Simulation summary

r²SCAN predicts that Na3Cd2SbS6 in C2/m, monoclinic has an electron effective mass m_e* at 15° to [101] of 0.70 m₀, an electron effective mass m_e* at 12° to [10−1] of 1.1 m₀ and a m_e*[010] of 1.3 m₀.
r2SCAN+rVV10 gives RbKAl2Cl8 in R-3 an electron eff. mass (ab plane) of 0.43 m₀ and an electron m* (∥ c) of 0.46 m₀.
r²SCAN predicts that KNaMg2Si4O10F2 in C2/m has an effective electron mass in the a direction of 0.48 m₀, a m_e*[010] of 0.49 m₀ and an electron effective mass perpendicular to the ab plane of 0.56 m₀.
r²SCAN predicts that Ac2O2S in P-3m1, trigonal has an electron eff. mass (ab plane) of 0.47 m₀ and an electron m* (∥ c) of 0.51 m₀.
r²SCAN gives Cs4CdZnSn2 in C2/m a m_e*[010] of 0.49 m₀, an electron effective mass at 17° from the normal to the bc plane of 0.64 m₀ and an electron effective mass at 17° from the c axis of 0.96 m₀.
r²SCAN gives CsNi2S3 in P-3m1, trigonal an electron eff. mass (ab plane) of 0.53 m₀.
r²SCAN gives Li2ZnSiSe4 in I-4, tetragonal an electron eff. mass (ab plane) of 0.57 m₀ and an electron m* (∥ c) of 1.6 m₀.
r2SCAN+rVV10 predicts that C20H13BrO2S in P-1, triclinic has an electron effective mass m_e* at 16° to [11−1] of 3.6 m₀, an electron effective mass m_e* at 10° to [1−10] of 7.7 m₀ and an electron effective mass m_e* at 14° to [101] of 11 m₀.
r²SCAN gives Ba2Zn2As2O in C2/m, monoclinic a m_e*[010] of 0.15 m₀, an electron effective mass at 6° from the c axis of 0.61 m₀ and an electron effective mass at 6° from the normal to the bc plane of 0.97 m₀.
r²SCAN predicts that RbAlTiO4 in Pna2_1, orthorhombic has an electron m* (∥ c) of 5.6 m₀, an effective electron mass in the a direction of 6.5 m₀ and a m_e*[010] of 7.5 m₀.
r²SCAN predicts that Li4TlSbO6 in C2, monoclinic has a m_e*[010] of 0.43 m₀, an effective mass of electrons at an angle of 7° to the crystallographic a axis of 0.47 m₀ and an electron m* at 7° relative to the a–b plane normal of 0.57 m₀.
r2SCAN+rVV10 gives CsAgGa2Br8 in P-3, trigonal an electron eff. mass (ab plane) of 0.38 m₀ and an electron m* (∥ c) of 0.40 m₀.
r2SCAN+rVV10 gives CsOsHBr6 in P-1 an electron effective mass m_e* at 4° to [10−1] of 3.6 m₀, an electron effective mass at 5° from the normal to the ac plane of 10 m₀ and an electron effective mass m_e* at 5° to [101] of 18 m₀.
r²SCAN predicts that CsBC4N4 in I4_1/a, tetragonal has an electron eff. mass (ab plane) of 11 m₀.
r²SCAN predicts that calcite-type MgCO3 has an electron eff. mass (ab plane) of 1.3 m₀ and an electron m* (∥ c) of 1.4 m₀.
r2SCAN+U+rVV10 gives HgFeBrF4 in C2/m, monoclinic an electron effective mass at 12° from the c axis of 18 m₀.
r2SCAN+rVV10 gives C8H6O5Zn in C2/c an effective mass of electrons at an angle of 6° to the crystallographic a axis of 9.1 m₀, a m_e*[010] of 12 m₀ and an electron m* at 6° relative to the a–b plane normal of 16 m₀.
r2SCAN+rVV10 gives Ag2InGaTe4 in I-42m, tetragonal an electron eff. mass (ab plane) of 0.052 m₀ and an electron m* (∥ c) of 0.082 m₀.
r²SCAN gives Sr3La(CN2)2F5 in Cm, monoclinic a m_e*[010] of 5.6 m₀, an electron effective mass m_e* at 9° to [101] of 6.4 m₀ and an electron effective mass m_e* at 9° to [10−1] of 9.2 m₀.
r2SCAN+U predicts that LiSrCrF6 in P312 has an electron eff. mass (ab plane) of 14 m₀ and an electron m* (∥ c) of 8.7 m₀.
r²SCAN predicts that Na3PaO4 in Cmmm has an electron m* (∥ c) of 3.1 m₀.
r²SCAN gives NaBi3O4At2 in Amm2 a m_e*[010] of 0.29 m₀, an effective electron mass in the a direction of 0.30 m₀ and an electron m* (∥ c) of 1.2 m₀.
r²SCAN gives RbRhIO6 in P312, trigonal an electron eff. mass (ab plane) of 4.2 m₀.
r2SCAN+U predicts that KZrVF7 in Pnna, orthorhombic has a m_e*[010] of 5.9 m₀.